Relaxed structures from a DFT study of an O vacancy holding one H in amorphous In-Mg-Zn oxide (In:Mg:Zn = 3:1:2)

They can include metastable forms and reference structures, such as a clean host or a free molecule. Learned potentials proposed many of the starting structures, and made any amorphous part.

A periodic cell (HIn36Mg12O89Zn24, charge -1), relaxed in r2SCAN:
162
Lattice="12.8256 0 0 0 12.8256 0 0 0 12.8256" pbc="T T T"
Zn 1.877 3.079 0.047
O 0.024 3.941 0.068
In 1.771 10.106 0.134
O 4.462 11.821 0.231
O 9.803 11.559 0.523
O 11.854 7.609 0.659
In 3.042 5.665 0.901
In 5.733 8.571 0.866
In 10.929 9.631 0.937
Zn 6.365 5.63 0.981
Mg 0.417 12.64 1.116
O 2.043 1.371 1.194
In 11.061 5.616 1.202
O 7.429 7.331 1.167
O 12.651 10.685 1.209
In 12.042 2.493 1.306
O 7.381 4.046 1.44
O 7.187 10.354 1.392
O 6.912 0.477 1.508
O 10.28 3.628 1.475
O 4.73 6.766 1.459
In 9.463 0.51 1.785
O 2.62 3.861 1.921
O 1.776 9.063 1.876
In 5.58 11.686 2.098
O 11.653 0.662 2.227
Zn 6.693 2.304 2.231
Zn 0.442 7.478 2.167
O 4.922 9.447 2.57
In 3.394 1.903 2.722
O 12.467 5.696 2.702
O 2.16 6.495 2.689
Zn 8.582 7.483 2.689
O 9.824 9.061 2.66
O 8.558 2.04 3.029
O 9.751 6.008 2.956
In 3.271 8.238 2.994
O 1.301 12.19 3.101
O 0.08 2.929 3.175
In 8.448 10.509 3.238
O 4.213 12.728 3.19
O 5.184 2.682 3.288
In 8.896 4.069 3.297
In 0.612 10.273 3.375
In 1.347 4.581 3.488
O 9.378 12.248 3.544
O 12.485 8.461 3.647
In 0.332 1.016 3.844
O 6.563 10.957 4.043
O 7.358 7.441 4.269
In 5.936 8.93 4.435
Mg 8.631 0.87 4.535
In 11.394 6.064 4.482
O 2.562 9.995 4.492
O 2.398 1.474 4.6
Mg 10.946 9.234 4.551
In 2.92 12.152 4.739
O 7.353 4.035 4.765
O 4.227 7.712 4.785
Mg 6.076 2.524 4.983
O 10.213 4.268 5.035
O 11.961 10.94 4.955
O 2.754 4.477 5.086
O 9.061 9.712 5.219
O 0.048 4.793 5.298
Zn 6.814 5.768 5.289
Mg 3.89 5.949 5.502
O 6.989 0.858 5.561
Zn 8.872 7.831 5.645
O 12.371 1.28 5.716
Zn 11.722 3.12 5.665
O 10.821 7.565 5.778
Zn 11.038 12.535 5.838
Mg 3.131 2.75 5.907
O 9.767 1.135 6.036
Zn 3.401 9.137 5.979
In 6.257 11.713 5.971
O 5.656 9.647 6.373
O 1.547 12.022 6.54
O 4.32 12.253 6.47
O 4.955 2.595 6.584
O 5.424 5.489 6.639
O 8.194 6.259 6.591
Zn 0.05 10.712 6.676
In 1.36 4.95 6.888
In 9.382 4.483 6.968
O 2.821 6.516 7.048
Zn 9.345 10.386 7.049
Zn 0.925 1.006 7.064
In 8.233 1.119 7.38
O 1.816 2.923 7.365
O 7.853 11.641 7.384
O 10.989 11.404 7.526
O 11.241 3.579 7.58
Mg 6.011 3.829 7.654
Zn 4.886 1.076 7.787
Mg 11.417 7.775 7.836
O 0.206 9.139 7.781
O 3.176 9.404 7.832
O 7.95 3.299 7.949
O 0.147 6.337 7.961
Zn 1.7 7.814 8.095
O 9.452 8.741 8.107
Zn 5.14 9.222 8.216
In 2.972 11.578 8.153
In 4.447 6.189 8.444
In 8.161 7.146 8.434
O 9.979 5.883 8.564
O 3.319 0.727 8.774
O 6.622 0.909 8.756
Zn 11.381 2.05 8.775
Mg 11.802 5.054 8.828
O 0.257 1.133 8.881
O 6.036 7.588 8.92
O 9.654 1.121 9.119
Mg 2.078 2.183 9.213
Zn 10.307 12.072 9.234
O 5.047 4.363 9.272
O 5.159 10.819 9.367
In 7.09 11.776 9.357
O 1.533 11.4 9.646
O 2.942 7.029 9.661
In 12.812 10.062 9.726
Mg 8.525 2.651 9.816
H 12.344 3.153 9.846
O 11.507 8.431 9.988
O 8.856 10.887 10.139
Mg 9.656 9.033 10.167
In 2.037 5.081 10.481
O 8.451 7.279 10.498
Zn 9.828 5.675 10.599
O 11.643 11.723 10.625
O 11.851 5.643 10.727
In 0.597 0.187 10.765
O 9.87 3.663 10.844
Zn 6.425 7.298 10.881
O 2.019 1.805 11.174
O 7.243 2.91 11.3
Zn 11.866 3.69 11.269
In 5.272 3.828 11.291
Zn 2.812 7.951 11.288
O 1.047 9.038 11.307
In 4.967 10.638 11.438
In 12.6 7.363 11.534
O 6.756 12.001 11.452
O 6.465 9.112 11.763
O 6.044 5.723 11.862
O 3.348 4.337 12.078
Zn 10.65 12.797 12.057
O 1.726 6.512 12.191
O 9.591 9.064 12.237
In 6.841 1.062 12.321
O 4.928 1.913 12.272
In 8.166 10.642 12.321
In 3.282 0.627 12.443
O 12.225 1.004 12.434
O 3.735 9.195 12.38
O 1.655 12.05 12.416
Zn 8.678 7.404 12.536
O 9.535 5.7 12.611
O 9.085 1.325 12.666
In 8.819 3.581 12.708

A periodic cell (HIn36Mg12O89Zn24, charge -1), relaxed in HSE06:
162
Lattice="12.8256 0 0 0 12.8256 0 0 0 12.8256" pbc="T T T"
Zn 1.909 3.081 0.04
O 0.059 3.914 0.055
In 1.77 10.116 0.126
O 4.489 11.834 0.214
O 9.798 11.558 0.533
O 11.845 7.604 0.659
Zn 6.392 5.616 0.942
In 3.048 5.673 0.902
In 5.733 8.542 0.886
In 10.925 9.634 0.948
Mg 0.42 12.65 1.11
O 2.1 1.385 1.181
In 11.034 5.635 1.24
O 7.441 7.329 1.171
O 12.634 10.699 1.2
In 12.052 2.503 1.294
O 7.407 4.032 1.433
O 4.759 6.725 1.398
O 7.177 10.362 1.405
O 6.888 0.491 1.5
O 10.302 3.639 1.477
In 9.482 0.516 1.796
O 2.638 3.887 1.936
O 1.768 9.108 1.876
In 5.582 11.696 2.09
O 11.656 0.688 2.228
Zn 6.702 2.31 2.235
Zn 0.435 7.497 2.171
O 4.917 9.409 2.574
In 3.401 1.908 2.727
O 12.455 5.716 2.724
O 2.163 6.532 2.669
Zn 8.573 7.476 2.706
O 9.804 9.064 2.65
O 8.57 2.036 3.036
O 9.737 5.991 2.98
In 3.218 8.297 3.038
O 0.123 2.938 3.135
O 1.284 12.219 3.106
In 8.441 10.508 3.245
O 4.202 12.712 3.176
O 5.186 2.662 3.294
In 8.89 4.056 3.307
In 0.589 10.313 3.361
In 1.352 4.604 3.476
O 9.351 12.249 3.534
O 12.483 8.512 3.621
In 0.338 1.049 3.839
O 6.558 10.932 4.047
O 7.355 7.445 4.287
In 5.927 8.912 4.428
Mg 8.612 0.863 4.536
In 11.378 6.026 4.504
Mg 10.945 9.233 4.542
O 2.553 10.018 4.49
O 2.407 1.483 4.595
O 7.34 4.031 4.749
In 2.915 12.167 4.729
O 4.205 7.721 4.786
Mg 6.07 2.518 4.986
O 11.952 10.939 4.952
O 10.192 4.261 5.058
O 2.738 4.5 5.082
O 9.069 9.703 5.213
O 0.043 4.776 5.297
Zn 6.817 5.76 5.304
Mg 3.874 5.964 5.514
O 6.975 0.845 5.564
O 12.365 1.284 5.7
Zn 11.709 3.121 5.697
Zn 8.885 7.823 5.658
O 10.837 7.556 5.76
Zn 11.033 12.537 5.837
Mg 3.122 2.773 5.901
O 9.74 1.117 6.039
Zn 3.447 9.198 5.978
In 6.246 11.699 5.963
O 5.62 9.637 6.355
O 1.53 12.028 6.527
O 4.31 12.226 6.451
O 4.943 2.593 6.576
O 5.41 5.485 6.636
O 8.197 6.253 6.608
Zn 0.034 10.709 6.674
In 1.349 4.957 6.885
In 9.366 4.473 6.989
Zn 9.333 10.377 7.049
Zn 0.915 1.017 7.066
O 2.817 6.496 7.07
In 8.217 1.105 7.382
O 1.806 2.94 7.356
O 7.827 11.617 7.379
O 10.976 11.4 7.518
O 11.22 3.583 7.593
Mg 5.998 3.821 7.645
Zn 4.874 1.056 7.764
Mg 11.442 7.796 7.831
O 0.213 9.148 7.802
O 3.176 9.432 7.835
O 7.936 3.282 7.946
O 0.132 6.336 7.944
Zn 1.716 7.819 8.099
O 9.461 8.719 8.098
In 2.925 11.585 8.134
Zn 5.14 9.225 8.227
In 4.45 6.172 8.448
In 8.173 7.138 8.446
O 9.944 5.847 8.586
O 3.282 0.725 8.717
O 6.609 0.873 8.735
Zn 11.372 2.059 8.794
Mg 11.793 5.066 8.828
O 0.248 1.14 8.888
O 6.043 7.57 8.907
O 9.641 1.119 9.115
Mg 2.067 2.187 9.206
Zn 10.306 12.068 9.232
O 5.052 4.354 9.265
O 5.204 10.791 9.405
In 7.098 11.764 9.363
O 1.517 11.4 9.646
O 2.972 7.042 9.661
In 12.808 10.062 9.745
Mg 8.535 2.653 9.819
H 12.378 3.19 9.826
O 11.51 8.441 10.002
O 8.857 10.876 10.131
Mg 9.659 9.031 10.17
In 2.057 5.081 10.482
O 8.458 7.292 10.499
Zn 9.828 5.665 10.617
O 11.65 11.732 10.617
O 11.848 5.66 10.722
In 0.607 0.188 10.766
O 9.88 3.652 10.86
Zn 6.433 7.292 10.871
O 2.039 1.779 11.158
O 7.261 2.887 11.305
Zn 11.883 3.712 11.266
In 5.286 3.813 11.274
Zn 2.796 7.955 11.292
O 1.029 9.038 11.323
In 12.598 7.359 11.545
In 4.995 10.623 11.459
O 6.791 11.994 11.461
O 6.098 5.685 11.822
O 6.459 9.089 11.799
O 3.372 4.345 12.08
Zn 10.673 12.779 12.078
O 4.941 1.896 12.214
O 1.728 6.51 12.188
O 9.593 9.076 12.248
In 6.847 1.053 12.32
In 8.17 10.636 12.341
In 3.298 0.624 12.434
O 12.244 0.992 12.441
O 3.719 9.217 12.366
O 1.667 12.053 12.423
Zn 8.686 7.407 12.536
O 9.543 5.698 12.626
O 9.095 1.326 12.698
In 8.838 3.562 12.715

A periodic cell (HIn36Mg12O89Zn24, charge +1), relaxed in r2SCAN:
162
Lattice="12.8256 0 0 0 12.8256 0 0 0 12.8256" pbc="T T T"
Zn 1.915 3.005 0.101
O 0.131 3.888 0.139
In 1.743 10.081 0.098
O 4.391 11.755 0.245
O 9.837 11.657 0.444
O 11.832 7.633 0.635
In 3.028 5.619 0.935
Zn 6.336 5.629 0.936
In 5.761 8.586 0.876
In 10.908 9.687 0.913
O 7.425 7.312 1.14
O 2.045 1.314 1.238
In 10.989 5.701 1.194
O 12.652 10.661 1.302
Mg 0.542 12.575 1.296
O 7.386 4.067 1.416
O 4.7 6.783 1.443
O 7.218 10.388 1.387
O 6.885 0.498 1.486
In 12.1 2.662 1.534
O 10.281 3.689 1.458
In 9.486 0.556 1.757
O 1.771 9.014 1.843
O 2.587 3.803 2.005
O 11.759 0.721 2.077
Zn 0.45 7.435 2.12
In 5.584 11.691 2.088
Zn 6.724 2.319 2.215
O 12.452 5.628 2.645
O 9.816 9.117 2.648
O 4.936 9.471 2.56
O 2.159 6.469 2.714
Zn 8.546 7.554 2.685
In 3.411 1.857 2.785
O 9.734 6.078 2.934
In 3.315 8.207 2.934
O 8.604 2.076 3.026
O 1.296 12.131 3.197
O 4.182 12.68 3.198
O 5.204 2.67 3.27
In 8.892 4.127 3.285
In 8.467 10.586 3.252
In 0.613 10.164 3.391
O 12.799 2.908 3.513
In 1.337 4.598 3.517
O 9.462 12.314 3.54
O 12.44 8.335 3.663
In 0.385 0.949 4.005
O 6.564 10.985 4.022
O 7.367 7.475 4.28
In 11.399 6.193 4.421
In 5.928 8.966 4.474
Mg 10.905 9.233 4.525
O 2.522 9.836 4.494
Mg 8.754 0.949 4.566
O 2.424 1.436 4.685
O 4.297 7.674 4.722
O 7.361 4.069 4.757
In 2.957 12.021 4.754
O 11.95 10.903 4.933
Mg 6.113 2.53 4.953
O 10.245 4.318 5.004
O 2.726 4.488 5.143
O 9.066 9.775 5.219
O 0.055 4.953 5.292
Zn 6.833 5.801 5.304
Mg 3.968 5.919 5.438
O 7.059 0.866 5.523
Zn 11.815 3.195 5.535
Zn 8.833 7.888 5.665
O 10.781 7.602 5.806
O 12.482 1.263 5.915
Zn 11.056 12.492 5.855
Mg 3.134 2.753 5.965
Zn 3.117 8.767 5.984
In 6.362 11.691 5.971
O 9.85 1.163 6.154
O 6.027 9.607 6.447
O 4.977 2.597 6.533
O 1.564 11.766 6.472
O 4.383 12.125 6.453
O 8.201 6.271 6.616
Zn 0.002 10.569 6.641
O 5.42 5.494 6.669
In 1.396 5.275 6.777
In 9.418 4.516 6.941
O 2.864 6.792 6.898
Zn 9.334 10.392 7.066
Zn 0.978 0.599 7.27
In 8.144 1.142 7.378
O 7.911 11.713 7.428
O 11.301 3.601 7.545
O 11.014 11.4 7.548
Zn 4.777 1.003 7.626
O 2.373 3.573 7.741
Mg 5.998 3.814 7.66
O 3.218 9.35 7.81
O 7.965 3.323 7.945
Mg 11.353 7.769 7.871
O 0.175 9.114 7.851
O 0.172 6.388 8.021
O 9.434 8.76 8.128
Zn 5.187 9.258 8.131
In 3.001 11.469 8.111
O 2.909 0.856 8.173
Zn 11.191 1.786 8.166
H 3.22 3.869 8.156
Zn 1.675 7.871 8.253
In 4.429 6.255 8.432
In 8.139 7.165 8.444
O 10.037 5.918 8.57
O 6.435 0.887 8.667
Mg 11.836 5.049 8.792
O 0.16 1.405 8.856
O 6 7.602 8.941
O 9.565 1.075 9.066
Mg 1.986 2.237 9.242
O 4.814 4.304 9.189
Zn 10.224 12.026 9.249
O 5.053 10.87 9.341
In 7.02 11.806 9.35
O 1.446 11.509 9.52
O 2.815 6.873 9.651
In 12.757 10.087 9.749
Mg 8.584 2.681 9.799
O 11.459 8.39 10.018
O 8.788 10.888 10.14
Mg 9.611 9.033 10.184
O 8.427 7.278 10.492
Zn 9.926 5.644 10.566
O 11.608 11.726 10.617
In 0.505 0.241 10.716
In 1.782 5.003 10.655
O 12.019 5.438 10.731
O 9.961 3.628 10.802
Zn 6.404 7.304 10.894
O 2.068 1.702 11.121
O 7.229 2.957 11.233
In 5.201 3.817 11.234
Zn 2.786 7.875 11.268
O 1.025 9.018 11.254
Zn 11.802 3.369 11.447
In 4.94 10.612 11.426
O 6.698 12.024 11.441
In 12.557 7.327 11.512
O 5.955 5.71 11.82
O 6.446 9.122 11.765
O 11.991 1.434 11.936
Zn 10.584 0.142 11.973
O 3.287 4.289 12.116
O 4.882 1.884 12.182
O 9.558 9.1 12.247
In 6.81 1.103 12.296
O 1.684 6.515 12.254
O 3.68 9.172 12.31
In 8.156 10.701 12.312
O 1.514 12.056 12.418
In 3.253 0.559 12.455
O 9.543 5.71 12.522
Zn 8.665 7.418 12.504
O 9.011 1.394 12.662
In 8.806 3.607 12.673

A periodic cell (HIn36Mg12O89Zn24, charge +1), relaxed in HSE06:
162
Lattice="12.8256 0 0 0 12.8256 0 0 0 12.8256" pbc="T T T"
Zn 1.926 2.992 0.092
O 0.14 3.843 0.14
In 1.736 10.085 0.1
O 4.423 11.769 0.223
O 9.84 11.663 0.423
O 11.82 7.62 0.636
In 3.018 5.61 0.932
Zn 6.34 5.63 0.912
In 5.774 8.58 0.886
In 10.904 9.692 0.917
O 7.426 7.312 1.144
O 2.092 1.313 1.235
In 10.944 5.732 1.237
O 12.637 10.665 1.311
Mg 0.543 12.582 1.304
O 7.387 4.064 1.408
O 4.683 6.788 1.414
O 7.213 10.4 1.381
O 6.833 0.518 1.477
O 10.279 3.712 1.474
In 12.094 2.713 1.575
In 9.519 0.565 1.743
O 1.772 9.041 1.848
O 11.758 0.759 2.026
O 2.582 3.815 2.02
Zn 0.433 7.45 2.134
In 5.583 11.699 2.082
Zn 6.722 2.333 2.218
O 9.799 9.111 2.63
O 4.942 9.452 2.556
O 12.425 5.631 2.671
O 2.142 6.481 2.686
Zn 8.531 7.541 2.702
In 3.421 1.85 2.785
In 3.308 8.209 2.91
O 8.61 2.071 3.014
O 9.713 6.061 2.978
In 8.459 10.574 3.244
O 1.275 12.155 3.205
O 4.168 12.661 3.19
O 5.197 2.654 3.285
In 8.891 4.106 3.31
In 0.609 10.185 3.395
O 12.823 2.916 3.513
In 1.337 4.617 3.518
O 9.434 12.304 3.488
O 12.447 8.369 3.657
In 0.419 0.981 4.013
O 6.566 10.971 4.019
O 7.353 7.48 4.295
Mg 8.709 0.913 4.53
In 11.387 6.15 4.456
In 5.916 8.962 4.466
Mg 10.91 9.232 4.517
O 2.519 9.869 4.485
O 2.444 1.447 4.685
O 7.345 4.068 4.735
O 4.27 7.686 4.703
In 2.959 12.025 4.755
O 11.95 10.903 4.932
Mg 6.113 2.527 4.958
O 10.233 4.309 5.049
O 2.724 4.522 5.132
O 9.07 9.762 5.202
O 0.055 4.926 5.312
Zn 6.84 5.793 5.319
O 7.037 0.852 5.521
Mg 3.96 5.946 5.451
Zn 11.792 3.173 5.595
Zn 8.844 7.875 5.663
O 10.793 7.592 5.795
O 12.486 1.267 5.899
Mg 3.157 2.789 5.931
Zn 11.057 12.518 5.863
Zn 3.13 8.803 5.969
In 6.348 11.685 5.963
O 9.81 1.153 6.086
O 5.987 9.614 6.423
O 4.979 2.603 6.534
O 1.56 11.783 6.475
O 4.378 12.126 6.45
O 8.205 6.264 6.635
Zn 12.813 10.585 6.649
O 5.41 5.497 6.666
In 1.398 5.276 6.781
O 2.865 6.786 6.91
In 9.419 4.514 6.983
Zn 9.325 10.386 7.049
Zn 0.993 0.632 7.257
In 8.164 1.132 7.356
O 7.895 11.701 7.416
O 10.998 11.401 7.527
Zn 4.786 1.003 7.621
O 11.296 3.603 7.599
O 2.365 3.554 7.706
Mg 5.998 3.817 7.656
O 3.223 9.373 7.795
O 7.964 3.313 7.941
Mg 11.371 7.789 7.873
O 0.182 9.127 7.867
O 0.173 6.397 8.004
H 3.2 3.852 8.125
O 9.444 8.753 8.123
Zn 5.191 9.266 8.134
In 2.982 11.477 8.103
O 2.925 0.841 8.196
Zn 1.692 7.876 8.246
Zn 11.223 1.847 8.357
In 4.438 6.249 8.434
In 8.159 7.168 8.451
O 6.466 0.879 8.65
O 10.025 5.908 8.58
Mg 11.843 5.084 8.805
O 0.2 1.397 8.867
O 6.011 7.591 8.924
O 9.568 1.073 9.065
O 4.831 4.31 9.189
Zn 10.231 12.006 9.236
Mg 2.009 2.233 9.258
In 7.031 11.81 9.346
O 5.09 10.858 9.357
O 1.469 11.477 9.545
O 2.85 6.9 9.646
Mg 8.556 2.667 9.804
In 12.77 10.067 9.77
O 11.467 8.378 10.029
O 8.787 10.88 10.131
Mg 9.623 9.032 10.187
O 8.427 7.282 10.491
In 1.833 4.994 10.633
Zn 9.919 5.626 10.583
O 11.628 11.701 10.588
In 0.529 0.216 10.713
O 11.985 5.437 10.741
O 9.934 3.616 10.815
Zn 6.405 7.297 10.879
O 2.084 1.668 11.125
O 7.224 2.941 11.245
In 5.207 3.807 11.227
Zn 2.766 7.881 11.277
O 0.995 9.004 11.289
Zn 11.801 3.369 11.448
In 4.959 10.606 11.429
O 6.727 12.023 11.436
In 12.554 7.3 11.523
O 11.979 1.422 11.824
O 5.965 5.694 11.803
O 6.433 9.104 11.784
Zn 10.595 0.137 11.96
O 4.883 1.871 12.137
O 3.308 4.286 12.129
O 1.687 6.495 12.237
In 6.8 1.095 12.298
O 9.559 9.11 12.253
O 3.655 9.21 12.284
In 8.164 10.705 12.313
O 1.516 12.054 12.439
In 3.266 0.55 12.454
O 9.534 5.709 12.545
Zn 8.665 7.425 12.5
O 9.003 1.399 12.685
In 8.804 3.597 12.683

A periodic cell (HIn36Mg12O89Zn24, charge +1), relaxed in r2SCAN:
162
Lattice="12.8256 0 0 0 12.8256 0 0 0 12.8256" pbc="T T T"
O 0.259 3.682 0.036
In 1.708 10.136 0.072
O 4.386 11.759 0.268
Zn 2.086 3.178 0.438
O 9.851 11.695 0.43
O 11.827 7.67 0.617
In 3.1 5.74 0.928
In 5.814 8.623 0.933
In 10.91 9.729 0.876
Zn 6.377 5.666 1.002
In 10.873 5.85 1.242
O 7.472 7.345 1.18
Mg 0.53 12.653 1.242
O 2.16 1.377 1.255
O 12.638 10.735 1.263
O 7.241 10.419 1.404
O 6.836 0.542 1.494
O 10.282 3.791 1.473
O 7.421 4.102 1.478
O 4.754 6.844 1.51
In 12.13 2.907 1.665
In 9.603 0.607 1.768
O 1.752 9.082 1.834
O 11.812 0.885 2.014
O 2.752 3.915 2.123
Zn 0.449 7.457 2.075
In 5.595 11.707 2.105
Zn 6.788 2.331 2.268
O 12.454 5.584 2.562
O 9.839 9.174 2.636
O 4.943 9.515 2.591
O 2.155 6.555 2.675
Zn 8.551 7.64 2.738
In 3.502 1.856 2.859
O 8.672 2.097 3.039
O 9.722 6.146 3.004
In 3.284 8.306 2.968
O 1.3 12.165 3.132
O 4.21 12.68 3.243
O 5.277 2.693 3.331
In 8.916 4.157 3.329
In 8.501 10.646 3.273
In 0.584 10.206 3.364
O 0.123 2.982 3.551
In 1.427 4.713 3.572
O 12.432 8.329 3.624
O 9.538 12.36 3.558
In 0.42 0.984 3.95
O 6.595 11.01 4.04
O 7.349 7.485 4.306
In 11.457 6.23 4.412
In 5.934 8.991 4.502
Mg 10.924 9.238 4.537
O 2.48 9.883 4.499
Mg 8.787 0.982 4.6
O 2.451 1.426 4.69
O 7.437 4.057 4.849
O 4.252 7.739 4.759
In 2.942 12.045 4.777
O 11.983 10.894 4.923
Mg 6.137 2.551 5.032
O 10.31 4.337 4.99
O 2.828 4.528 5.128
O 9.076 9.777 5.208
O 0.121 5.051 5.275
Zn 6.844 5.802 5.328
O 7.079 0.879 5.533
Mg 3.982 5.978 5.5
Zn 11.906 3.259 5.555
Zn 8.854 7.892 5.686
O 12.404 1.273 5.791
O 10.798 7.614 5.801
Zn 11.065 12.489 5.816
Mg 3.141 2.792 5.951
Zn 3.117 8.838 5.996
In 6.323 11.729 5.982
O 9.845 1.148 6.228
O 5.979 9.643 6.461
O 1.541 11.905 6.494
O 4.355 12.168 6.473
O 4.971 2.6 6.593
O 8.231 6.269 6.613
O 5.452 5.511 6.688
Zn 0.019 10.646 6.682
In 9.403 4.48 6.913
In 1.418 5.084 6.867
O 2.849 6.694 6.972
Zn 1.054 0.908 7.089
Zn 9.311 10.389 7.064
O 1.774 3.088 7.319
In 8.126 1.127 7.416
O 7.883 11.703 7.43
O 11.272 3.572 7.53
O 10.995 11.392 7.515
Zn 4.76 1.046 7.741
Mg 6.002 3.83 7.701
Mg 11.344 7.713 7.841
O 0.151 9.083 7.797
O 3.187 9.36 7.807
O 7.966 3.31 7.965
O 0.168 6.33 8.016
Zn 11.153 1.715 8.075
O 9.413 8.738 8.107
Zn 5.157 9.25 8.15
In 2.966 11.494 8.119
Zn 1.638 7.796 8.195
O 2.997 0.783 8.442
In 8.114 7.14 8.448
In 4.407 6.219 8.465
O 10.022 5.886 8.579
O 6.452 0.889 8.725
O 0.11 1.287 8.784
Mg 11.821 5.005 8.781
O 5.975 7.6 8.954
O 9.547 1.044 9.108
Mg 1.932 2.314 9.091
Zn 10.205 11.996 9.229
O 4.977 4.378 9.277
O 5.056 10.845 9.365
In 7.002 11.786 9.36
O 1.462 11.324 9.561
O 2.799 6.887 9.674
In 12.724 9.949 9.726
Mg 8.57 2.661 9.822
O 11.429 8.265 9.998
O 8.76 10.861 10.134
Mg 9.603 9.015 10.166
In 0.44 0.069 10.517
O 8.394 7.291 10.487
In 1.867 4.974 10.619
Zn 9.927 5.627 10.556
O 11.563 11.562 10.585
O 12.04 5.338 10.734
O 9.93 3.621 10.836
Zn 6.369 7.305 10.899
O 1.962 1.7 11.016
O 7.232 2.956 11.295
In 5.24 3.845 11.274
Zn 2.736 7.912 11.256
O 0.948 8.98 11.311
Zn 11.773 3.302 11.423
In 4.926 10.61 11.443
H 1.239 2.117 11.521
In 12.55 7.237 11.508
O 6.696 12.025 11.462
O 12.013 1.352 11.69
O 6.425 9.118 11.804
Zn 10.568 0.156 11.927
O 5.968 5.74 11.904
O 4.845 1.849 12.074
O 3.334 4.305 12.182
O 1.689 6.476 12.244
O 9.554 9.115 12.234
In 6.798 1.102 12.31
O 3.614 9.211 12.294
In 8.163 10.718 12.309
O 1.517 12.132 12.37
In 3.257 0.565 12.464
O 9.525 5.746 12.5
Zn 8.623 7.448 12.475
O 9.033 1.421 12.702
In 8.805 3.628 12.7

A periodic cell (HIn36Mg12O89Zn24, charge +1), relaxed in HSE06:
162
Lattice="12.8256 0 0 0 12.8256 0 0 0 12.8256" pbc="T T T"
In 1.696 10.135 0.075
O 4.419 11.797 0.249
Zn 2.125 3.206 0.414
O 9.847 11.674 0.413
O 11.819 7.639 0.622
In 3.098 5.769 0.925
In 5.835 8.591 0.944
In 10.912 9.71 0.884
Zn 6.402 5.649 0.967
O 2.192 1.399 1.241
O 7.497 7.335 1.18
In 10.892 5.817 1.278
O 12.631 10.718 1.251
Mg 0.523 12.611 1.251
O 4.787 6.814 1.446
O 7.23 10.415 1.407
O 6.798 0.549 1.495
In 12.128 2.807 1.516
O 10.317 3.767 1.456
O 7.443 4.082 1.465
In 9.584 0.578 1.748
O 1.763 9.137 1.858
O 11.786 0.835 1.955
O 2.771 3.957 2.098
Zn 0.437 7.502 2.117
In 5.585 11.705 2.103
Zn 6.777 2.344 2.268
O 12.451 5.667 2.639
O 9.833 9.144 2.626
O 4.942 9.481 2.574
O 2.162 6.583 2.663
Zn 8.573 7.586 2.742
In 3.514 1.865 2.826
O 8.67 2.077 3.016
O 9.724 6.081 3.031
In 3.244 8.35 3.012
O 1.274 12.209 3.133
O 4.215 12.685 3.244
O 5.265 2.687 3.341
In 8.918 4.112 3.342
In 8.49 10.597 3.263
O 0.165 2.993 3.352
In 0.595 10.26 3.39
In 1.417 4.71 3.545
O 9.479 12.322 3.5
O 12.474 8.423 3.639
In 0.427 1.059 3.891
O 6.597 10.968 4.05
O 7.362 7.473 4.313
In 5.947 8.952 4.443
Mg 8.693 0.915 4.537
In 11.444 6.141 4.47
Mg 10.947 9.242 4.542
O 2.536 10.003 4.505
O 2.448 1.468 4.645
O 7.412 4.04 4.808
O 4.229 7.745 4.751
In 2.926 12.129 4.788
O 11.98 10.925 4.941
Mg 6.124 2.542 5.036
O 10.266 4.319 5.056
O 2.798 4.538 5.121
O 9.075 9.735 5.197
O 0.097 4.916 5.298
Zn 6.841 5.776 5.329
O 7.02 0.85 5.526
Mg 3.937 6.003 5.521
Zn 11.813 3.215 5.641
O 12.358 1.313 5.697
Zn 8.888 7.848 5.682
O 10.83 7.591 5.781
Zn 11.037 12.525 5.81
Mg 3.174 2.803 5.91
Zn 3.429 9.136 5.99
In 6.227 11.732 5.956
O 9.765 1.124 6.111
O 5.59 9.673 6.355
O 1.518 12.029 6.542
O 4.304 12.252 6.499
O 4.974 2.59 6.61
O 8.222 6.255 6.628
O 5.439 5.501 6.665
Zn 0.018 10.702 6.701
In 1.412 5.011 6.882
Zn 0.948 1.035 7.035
In 9.389 4.47 6.975
Zn 9.293 10.387 7.041
O 2.855 6.567 7.051
O 1.813 2.979 7.307
In 8.155 1.09 7.372
O 7.787 11.631 7.389
O 10.955 11.406 7.494
O 11.263 3.564 7.621
Mg 6.011 3.839 7.676
Zn 4.819 1.081 7.826
Mg 11.387 7.755 7.822
O 0.153 9.12 7.802
O 3.147 9.413 7.845
O 7.957 3.284 7.95
O 0.171 6.338 7.959
Zn 1.688 7.818 8.106
O 9.422 8.729 8.089
Zn 5.124 9.243 8.224
In 2.929 11.564 8.151
Zn 11.196 1.83 8.433
In 4.424 6.186 8.47
In 8.142 7.138 8.452
O 9.995 5.872 8.581
O 3.192 0.737 8.739
O 6.565 0.901 8.758
O 0.172 1.294 8.829
Mg 11.819 5.075 8.782
O 5.996 7.588 8.925
O 9.555 1.029 9.109
Mg 2.021 2.26 9.122
Zn 10.217 11.963 9.222
O 5.009 4.358 9.271
O 5.127 10.821 9.403
In 7.029 11.78 9.366
O 1.44 11.331 9.584
O 2.861 6.914 9.684
In 12.734 9.94 9.743
Mg 8.488 2.611 9.818
O 11.444 8.263 9.997
O 8.771 10.843 10.12
Mg 9.62 9.002 10.165
O 8.412 7.288 10.485
In 0.454 0.067 10.56
In 1.948 4.995 10.58
Zn 9.899 5.596 10.567
O 11.578 11.57 10.577
O 11.984 5.356 10.725
O 9.885 3.589 10.81
Zn 6.388 7.302 10.884
O 1.926 1.728 11.072
O 7.221 2.92 11.322
In 5.259 3.84 11.268
Zn 2.715 7.936 11.25
O 0.917 8.98 11.339
Zn 11.772 3.352 11.375
H 1.188 2.146 11.548
In 12.549 7.222 11.52
In 4.951 10.612 11.465
O 6.737 12.013 11.47
O 11.975 1.379 11.642
O 6.414 9.098 11.825
Zn 10.557 0.154 11.92
O 6.047 5.707 11.86
O 4.835 1.853 12.067
O 3.375 4.348 12.166
O 1.688 6.472 12.22
O 9.564 9.11 12.236
In 6.768 1.081 12.319
O 3.582 9.264 12.264
In 8.171 10.696 12.317
O 1.522 12.134 12.392
In 3.255 0.573 12.453
O 9.548 5.719 12.529
Zn 8.659 7.425 12.479
O 9.022 1.402 12.71
In 8.814 3.599 12.701
O 0.286 3.675 12.804
